Calculated properties

formula & symmetry & functional & remark & result \\
\hline
rhombohedral Zn$_2$TiPbO$_6$ & R3 & r²SCAN+rVV10 & - & reciprocal of the direction-averaged inverse hole effective mass 2.428 m₀ \\
Tl2PdClBr3 & Amm2 & r2SCAN & - & reciprocal of the direction-averaged inverse hole effective mass 0.551 m₀ \\
orthorhombic ordered Cd$_{0.5}$Zn$_{0.5}$S$_{0.75}$Se$_{0.25}$ & Pmm2 & WC & - & reciprocal of the direction-averaged inverse hole effective mass 0.277 m₀ \\
trigonal GaAlBAs$_3$ & P3m1 & r²SCAN+D3(BJ) & - & reciprocal of the direction-averaged inverse hole effective mass 0.180 m₀ \\
TiPt2S6 & C2/m & rVV10 & - & reciprocal of the direction-averaged inverse hole effective mass 1.060 m₀ \\
trigonal ordered Cs$_{0.5}$K$_{0.5}$NaTe & P$\bar{3}$m1 & r²SCAN-L & - & reciprocal of the direction-averaged inverse hole effective mass 0.776 m₀ \\
Pb2TeBr2 & R-3m & LDA & - & reciprocal of the direction-averaged inverse hole effective mass 0.533 m₀; G$_{Hill}$ 12.20 GPa; aggregate Young's modulus Y (VRH) 31.54 GPa; C11 50.43 GPa; C12 16.74 GPa \\
Sn2PtS6 & C2/m & r²SCAN+rVV10 & - & reciprocal of the direction-averaged inverse hole effective mass 0.890 m₀; G$_{Hill}$ 25.29 GPa; aggregate Young's modulus Y (VRH) 62.42 GPa; Hill-averaged Poisson ratio 0.234 \\
Cs2Rb2OBr2 & I4/mmm & r²SCAN+D3(BJ)-ATM & doubtful & reciprocal of the direction-averaged inverse hole effective mass 1.349 m₀ \\
monoclinic AuTlI$_2$Br$_2$ & C2/c & r²SCAN+rVV10 & - & reciprocal of the direction-averaged inverse hole effective mass 1.036 m₀; maximum phonon frequency at Γ (simulation cell) 217.3 1/cm; ΔH$_{mix}$ relative to AuTlBr$_4$ (C2/m) and AuTlI$_4$ (C2/m) -2.172 meV per atom \\
orthorhombic B$_4$Se$_4$Cl$_3$F & Amm2 & MGGAC & - & reciprocal of the direction-averaged inverse hole effective mass 0.924 m₀ \\
hexagonal CsIrSe$_2$ & P6$_3$/mmc & optB88-vdW & - & reciprocal of the direction-averaged inverse hole effective mass 0.785 m₀; G$_{Hill}$ 31.57 GPa; aggregate Young's modulus Y (VRH) 80.31 GPa; C11 118.2 GPa; C12 45.90 GPa \\